Simulation summary

TaBiCa₂O₆ [R3̄, #148] | M11 | calculated E_g^dir: 8.589 eV
CdPb₃S₄ [R3̄m, #166] | PBEsol | calculated E_g^dir: 0.503 eV
Bi4Se3O4 [Amm2], -3.6% biaxial strain in the (010) plane, other dimensions held | r²SCAN | calculated E_g^dir: 1.566 eV
BaSi6N8O [Imm2], -3.6% biaxial strain in the (001) plane, other dimensions held | HSE06 | calculated E_g^dir: 5.863 eV
VInO₄ [Cmcm, #63] | DD-PBE0 | calculated E_g^dir: 5.577 eV
CaSr3S4 [P4/mmm], -1.5% biaxial strain in the (100) plane | LDA | calculated E_g^dir: 2.029 eV
B₃P₂Sb [P3m1, #156], ε_biax = -0.75% in the (0001) plane | AM05 (remark: doubtful: the gap is so narrow that the bands may be crossed or inverted) | calculated E_g^dir: 1.675 eV
LiIO₃ [P6₃, #173] | r²SCAN | calculated E_g^dir: 4.319 eV
Zn₄CdSe₄Te [Imm2, #44], P = 1.5 GPa | r²SCAN | calculated E_g^dir: 1.292 eV
SiSn [P-6m2], at 1 GPa | HSE06 | calculated E_g^dir: 0.728 eV
AlKO₂ [Pna2₁, #33] | HISS | calculated E_g^dir: 6.633 eV
Sn₃Zn₄GeN₈ [P1, #1], P = 5 GPa | r²SCAN | calculated E_g^dir: 0.957 eV
Zn₃PbSe₄ [P4̄3m, #215] | HISS+SOC | calculated E_g^dir: 2.208 eV | hole eff. mass (directional harmonic avg.): 0.530 m_0
SnAg₂MgS₄ [P4̄2m, #111], ε_biax = -2% in the (001) plane | HSE06 | calculated E_g^dir: 1.694 eV | strain energy E_s: 3.323 meV/atom | mean biaxial stress (tension positive): -1.123 GPa
Sc5GaN6 [Pmmm] | HSE06 | calculated E_g^dir: 1.340 eV
CaBaC₄N₄S₄ [C2, #5] | DSH | calculated E_g^dir: 6.237 eV